Calculated properties

| Compound | Space group | Case | Method | Remark | Result |
|---|---|---|---|---|---|
| CSe | Pnma | under 0.5 GPa | SCAN0 | - | calculated band gap 4.63 eV |
| BWO | C2/m | ε_biax = -3% in the (100) plane, all other strains zero | r²SCAN | - | energy relative to the unstrained cell 31.15 meV/atom; mean in-plane stress, positive in tension -12.33 GPa |
| Cd3PCl3 | Pm | on the lattice of Cd3AsCl3 | DD-PBE0 | - | calculated smallest direct gap 2.920 eV |
| Ca3YNP2 | Immm | - | MACE-MPA-0+D3(BJ) (machine-learned potential) | without LO-TO splitting | top optical phonon 509 cm-1 |
| NiRu4 | I4/mmm | - | PET-OMat-S (machine-learned potential) | - | elastic constant C44 175.8 GPa; Poisson's ratio (Hill average) 0.270; longitudinal speed of sound in a polycrystal 6.176 km/s; transverse speed of sound in a polycrystal 3.466 km/s; elastic Debye temperature 484.6 K |
| Pd7Al | P-1 | - | MS-B86bl | - | density of states within about 0.2 eV of the Fermi level 1.203 states/eV per atom |
| ZrCr2AlC2 | P6_3/mmc | - | PET-OMat-S (machine-learned potential) | - | bulk modulus 144 GPa |
| CO2 | P42/mnm | at 1 GPa | PBEsol+D3(BJ) | doubtful | hole mass (harmonic mean over directions) 2.596 m_e |
| Li3AsS3Te | R3m | - | GGA-PBEsol | - | lowest optical phonon at the zone centre (negative if imaginary) 56.27 cm⁻¹ |
| Pd3Al | I4/mmm | - | DFT-LDA | - | density of states within about 0.2 eV of the Fermi level 0.490 states/eV per atom; mean Fermi velocity 5.025 10⁵ m/s |
| Ca2AsI | P3m1 | shear strain of +1.12% between the [0001] and [1-100] directions | GW (G0W0 from PBE) | - | calculated band gap 2.95 eV |
| Pd4CuAu | C2/m | - | r²SCAN | - | density of states within about 0.2 eV of the Fermi level 1.250 states/eV per atom |